Calculated properties

r²SCAN with HSE06 band edges gives a Nb antisite on the Li site (Nb_Li) in lithium triniobate [Cmcm, orthorhombic] (remark: further charges may be stable) a number of unpaired electrons (q = +4) of 0.00 and a number of unpaired electrons (q = +3) of 1.